Simulation summary

wurtzite AlAs in P63mc, (10-13) surface
functional: r²SCAN
surface energy: 0.97 J/m2

O12Ru2Sr7 in P21212, No. 18
functional: r²SCAN
modulus of elasticity in shear: 46 GPa
Young's modulus E: 120 GPa

KU2S2F4 in I4/mmm
functional: r²SCAN
remark: the magnetic order is undecided
max. atomic moment: 2.13 μ_B
μ0M: 0.37 T
abs(P(EF)): 100 %
energy advantage of parallel spin alignment over the best alternative arrangement: 0.0 meV per magnetic atom

Cs2Hf5O12Rb2 in P-3, No. 147
functional: r²SCAN+rVV10
E_f: -3.18 eV/atom

Bi2S2Se in Pnma, No. 62
functional: vdW-DF-cx
magnetization M: 0.00 μ_B/atom

Ca8In2O11 in C2/m, No. 12
functional: r²SCAN
E_f: -2.88 eV/atom

AgMo2Na3O8 in R-3m, No. 166
functional: r²SCAN
E_f: -2.01 eV/atom

CsGaS2-mC16
functional: G₀W₀@r²SCAN, before the exciton
computed G₀W₀ quasiparticle gap (excitonic effects neglected): 5.13 eV

Cs2AuSi in I-42m
functional: r²SCAN
cell volume per atom: 47.6 Å3/atom

Li4Ta3W4Re3N16 in Amm2
functional: GGA-PBEsol
cell volume per atom: 9.8 Å3/atom

Cs3I4In in Im-3m, No. 229
functional: r²SCAN+rVV10
electron density-of-states effective mass: 1.97 m0
density of states effective mass of holes mdh: 2.03 m0
minimum CB to CB+1 separation ΔE_min around the CBM: 0.46 eV
effective electron mass mn* in the direction of lowest mass: 0.41 m0
heaviest principal electron mass: 0.41 m0
abs(Ec↑ − Ec↓): 0.00 eV

AsFeO4 in I-4, No. 82
functional: r²SCAN+U
computed minimum direct band gap: 3.49 eV